Computed values

Within r2SCAN shifted to the HSE06 gap with spin–orbit coupling, BrCaTeTl in R3m is found to have a refractive index at 589 nm (across c) of 2.70 and a refractive index at 589 nm (along c) of 2.68.
the sodium tungsten fluoride NaWF5 in C2/c was studied in r2SCAN+U shifted to the HSE06 gap, where its refractive index at 589 nm (along c) equals 1.48, its refractive index at 589 nm (along b) equals 1.53 and its refractive index at 589 nm (perpendicular to the bc plane) equals 1.53.
INaO6Pd in P-31c was studied in r2SCAN shifted to the HSE06 gap, where its refractive index at 589 nm (across c) equals 2.39 and its refractive index at 589 nm (along c) equals 2.00.
Within r2SCAN+rVV10 shifted to the HSE06 gap, CsTlBeBr4 in P21/m is found to have a refractive index at 589 nm (along b) of 1.92, a refractive index at 589 nm (nearly perpendicular to the ab plane) of 1.95 and a refractive index at 589 nm (at 6° from a) of 1.97.